Computed values

Crystal & System & Theory & Remark & Result \\
\hline
reaction Mo(N(CH3)2)2* → Mo(CH3NCH2)(N(CH3)2)* + H* on Si-terminated Mo5Si3(110) & - & optB88-vdW//rev-vdW-DF2 & this method puts whole depositions too far uphill & energy of reaction with all species adsorbed separately -0.49 eV \\
the reaction Rh(CH2CHCH2)(CO)2* → Rh(CH2CHCH2)(CO)* + CO* on Rh(111) precovered with 7.9 O per nm² & 1.01 nm² cell & harmonic transition-state theory on RPBE//rev-vdW-DF2 & the layer rearranges into a higher form than its reference, and a lower one may exist; the saddle has no imaginary mode on a rigid slab; the search may have missed a lower arrangement of the layer; may be too fast, as any rise to the separated fragments isn't counted & lg(k_fwd/s⁻¹) at 200 °C 8.3; lg(k_fwd/s⁻¹) at 300 °C 9.1; lg(k_fwd/s⁻¹) at 400 °C 9.7 \\
amorphous In-Ga-Zn oxide (In:Ga:Zn = 3:1:1) & O atom (bonded to 1 In and 2 Ga; 3.27 Å from the defect) at an O vacancy with one H 2.8 Å away (charge -1; as H on metal; the missing O was bonded to 3 In and 1 Ga; the metals nearest to the vacant site are Ga at 1.4 Å, In at 2.0 Å, In at 2.5 Å, In at 3.6 Å and Ga at 3.9 Å) & LAK on r²SCAN geometries & such values missed their lab check; a learned potential made the glass; metals trap two of the electrons, and in HSE06 such forms are almost never as stable as charge +1 & C_Q (e²qQ/h) of ¹⁷O 5.71 MHz \\
NH3-assisted hydrolysis of the Si–H bond of the silicon cluster model Si(SiH3)2F-H in aqueous solution & 3 further explicit waters, etchant at 1 mol/L, associative path & ωB97M-V/SMD//B3LYP-D4 & this method missed its lab check & contribution of the gas-phase electronic energy to Δ‡G at T = 25 °C -7.8 kJ/mol; solvation contribution to the Gibbs free energy of activation (implicit solvent, 25 °C) 8.2 kJ/mol; ZPE part of the Gibbs barrier (25 °C) -1.9 kJ/mol; thermal enthalpy part of the Gibbs energy barrier at 25 °C -2.4 kJ/mol; entropic contribution (−TΔS‡) to the Gibbs free energy of activation at 25 °C 58.9 kJ/mol \\